compound, case, method, remark, result
α-cristobalite SiO2(101) with 4.9 single silanols per nm², "reaction O-Sn(NMe2)3* + H2 → O-SnH(NMe2)2* + HNMe2 (co-reactant's ligand exchange; following O-H* + Sn(NMe2)4 → O-Sn(NMe2)3* + HNMe2; the grafted Sn is bonded to one O of the surface), 1.63 nm² cell", transition-state theory on RPBE//r2SCAN+rVV10, r2SCAN+rVV10 missed its lab check on barriers, "log10 of the rate of crossing the barrier in s⁻¹ (from the gas at 1 Torr, per free site, 100 °C) -10.8; log10 of the rate of crossing the barrier in s⁻¹ (from the gas at 1 Torr, per free site, 200 °C) -7.7; log10 of the rate of crossing the barrier in s⁻¹ (from the gas at 1 Torr, per free site, 300 °C) -5.7; log10 of the rate of crossing the barrier in s⁻¹ (from the gas at 1 Torr, per free site, 400 °C) -4.3"
"Ge(100)-(2×1), with one I on each dimer atom", "etch step (*Ge)2(*GeI)GeI + HI(g) → (*Ge)2GeI2 + *GeHI (HI breaking the Ge-Ge dimer bond), 1.28 nm² cell", transition-state theory on RPBE//r2SCAN+rVV10, r2SCAN+rVV10 missed its lab check on barriers, "log10 of the rate of crossing the barrier in s⁻¹ (from the gas at 1 Torr, per free site, 25 °C) -46.7; log10 of the rate of crossing the barrier in s⁻¹ (from the gas at 1 Torr, per free site, 250 °C) -25.4; log10 of the rate of crossing the barrier in s⁻¹ (from the gas at 1 Torr, per free site, 600 °C) -13.9"